Q: What does DFT-LDA give for hexagonal BN (biaxially strained by +2.4% in the (0001) plane)?
A: The energy relative to the unstrained cell is 32.16 meV/atom and the mean in-plane stress, positive in tension is 24.96 GPa.

Q: What does r2SCAN meta-GGA give for AlB3NAs3 (space group Pm)?
A: The volume is 14 Å³ per atom.

Q: What does r2SCAN meta-GGA give for ordered W0.5Mo0.5GeSi (space group Cm)?
A: The energy of formation is -0.2 eV per atom.

Q: What does DFT (PBEsol) give for Ru3Sb2Ti2 (space group R3m) (remark: doubtful)?
A: The mean electronic relative permittivity is 26.95 and the long-wavelength refractive index (mean over directions) is 5.192.

Q: What does PET-MAD-S 1.6 (machine-learned potential) give for AgCu4Rh (space group F-43m)?
A: The bulk modulus is 148 GPa.

Q: What does r2SCAN meta-GGA give for AgMgY2 (space group P4mm)?
A: The energy of formation is -0.1 eV per atom.

Q: What does r2SCAN meta-GGA give for Al2GaN6Sc3 (space group P3m1)?
A: The lowest optical phonon at the zone centre (negative if imaginary) is 79.10 cm⁻¹, the mean lattice thermal conductivity at 300 K is 42.34 W/(m K), the lattice thermal conductivity across the c axis at 300 K is 52.67 W/(m K) and the mean lattice thermal conductivity at 300 K with a single isotope of each element is 42.76 W/(m K).

Task: estimate the DFT (PBEsol) result for ordered Sc0.5Al0.5N (space group R3m) (pressure: 4 GPa).
Answer: theoretical band gap 2.9 eV